| compound | symmetry | case | theory | remark | result | expt. |
|---|---|---|---|---|---|---|
| MoFe2Rh | I4/mmm | - | PBEsol | - | DOS within ~0.2 eV of E$_F$ 1.226 states/eV per atom; mean carrier speed at the Fermi energy 3.078 10⁵ m/s; spin polarisation in the vicinity of the Fermi level -13.43 %; G$_{VRH}$ 136.7 GPa; Hill-averaged Young's modulus 310.7 GPa; elastic stiffness constant C$_{11}$ 305.8 GPa | - |
| AlZn$_3$Mg$_2$ | R$\bar{3}$m, No. 166 | under biaxial strain of -0.8% in the (0001) plane | N12 | - | volume per atom 16.6 A^3/atom | - |
| ordered Ga$_{0.8}$Al$_{0.2}$Sb | I$\bar{4}$, No. 82 | - | r2SCAN | - | theoretical band gap 0.73 eV | Ga0.8Al0.2Sb (alloy, F-43m): band gap 0.94 eV (300 K, cast ingot, p-type 8.6e17 to 2.8e18 cm-3, optical) |
| Ba2CaAu | P4/mmm | - | LDA | - | ΔE$_f$ -0.28 eV atom⁻¹ | - |
| ordered Zn$_{0.5}$Cd$_{0.25}$Hg$_{0.25}$S$_{0.75}$Se$_{0.25}$ | Pm, No. 6 | under biaxial strain of -2.4% in the (001) plane | RS-DDH | - | theoretical lowest direct bandgap 1.620 eV | - |
| ordered In$_{0.5}$Al$_{0.5}$BN$_2$ | Pm, No. 6 | uniaxial [001] strain of -1.5% | HSE06 | - | theoretical lowest direct bandgap 3.634 eV | - |
| cubic double perovskite barium zinc tungstate | - | under biaxial strain of +3.6% in the (110) plane | DD-RSH-CAM | - | theoretical lowest direct bandgap 5.526 eV | - |
| RhIrMo$_2$ | Cmmm, No. 65 | - | PBEsol | - | ΔE$_f$ -0.26 eV atom⁻¹ | - |
| tantalum pentoxide | Cmmm, No. 65 | - | HSE06 | without LO-TO splitting | top zone-centre optical mode 864 cm-1 | - |
| PtMnF$_6$ | R$\bar{3}$, No. 148 | uniaxial [11$\bar{2}$0] strain of +2% | r2SCAN | - | magnetic moment per atom 0.00 Bohr magnetons per atom | - |
| barium | Im$\bar{3}$m, No. 229 | under biaxial strain of -1.5% in the (001) plane | HSE06 | - | DOS within ~0.2 eV of E$_F$ 1.100 states/eV per atom; mean carrier speed at the Fermi energy 4.127 10⁵ m/s; E$_{strained}$ − E$_{unstrained}$ 0.764 meV atom⁻¹; avg. in-plane stress (+ = tension) -0.135 GPa | - |
| CaF2-type cobalt disilicide | - | uniaxial [111] strain of -2% | LDA | - | DOS within ~0.2 eV of E$_F$ 0.333 states/eV per atom; mean carrier speed at the Fermi energy 7.528 10⁵ m/s; E$_{strained}$ − E$_{unstrained}$ 4.414 meV atom⁻¹; stress along the uniaxial loading direction (positive for tension) -5.577 GPa | - |
| PbCdAu$_2$S$_2$Se$_2$ | Fmm2, No. 42 | - | r2SCAN | - | volume per atom 26.7 A^3/atom | - |
| Ti3S3Se2Te | R3 | - | rVV10 | - | wavenumber of the lowest-lying optical phonon at the Brillouin zone centre (negative if imaginary) 94.86 cm-1 | - |
| ZnGa$_2$GeO$_6$ | R3, No. 146 | - | HISS+SOC | - | theoretical band gap 5.75 eV | - |
| Cs2NaCdF6 | Fm-3m | - | r2SCAN | - | compression modulus 40 GPa | - |
| chalcopyrite cadmium germanium phosphide | I$\bar{4}$2d, No. 122 | - | PBEsol | - | theoretical lowest direct bandgap 0.815 eV | band gap 1.8 eV |
| Sn$_3$NiBa | I4mm, No. 107 | - | vdW-DF-cx | - | DOS within ~0.2 eV of E$_F$ 0.364 states/eV per atom | - |
| GaZn$_2$Hf$_3$ | P$\bar{3}$m1, No. 164 | - | BEEF-vdW | - | volume per atom 18.3 A^3/atom | - |
| ordered AlP$_{0.5}$Sb$_{0.5}$ | R3m, No. 160 | under biaxial strain of +2.4% in the (0001) plane | LC-ωPBE | - | theoretical lowest direct bandgap 5.418 eV | - |
| h-boron nitride | - | shear strain of +1.5% between the [11$\bar{2}$0] and [1$\bar{1}$00] directions | r2SCAN+rVV10 | - | wavenumber of the lowest-lying optical phonon at the Brillouin zone centre (negative if imaginary) 51.57 cm-1 | - |
| Y2AgSn | Fm-3m | - | PBEsol | - | elastic stiffness constant C$_{44}$ 41.90 GPa; Drude plasma energy ħω_p averaged over directions 2.867 eV; orientation-averaged ρλ product 21.87 10⁻¹⁶ Ω m²; Poisson's ratio (Voigt–Reuss–Hill average) 0.338; longitudinal sound speed in the polycrystalline material 3.973 km s⁻¹; transverse sound velocity v$_t$ of the polycrystalline aggregate 1.964 km s⁻¹ | - |
| ZrIrIn5 | P4/mmm | - | PET-MAD-S 1.6 (machine-learned potential) | without LO-TO splitting | top zone-centre optical mode 182 cm-1 | - |
| Ir$_2$Ta$_2$La | I4/mmm, No. 139 | - | vdW-DF2 | - | ΔE$_f$ -0.71 eV atom⁻¹ | - |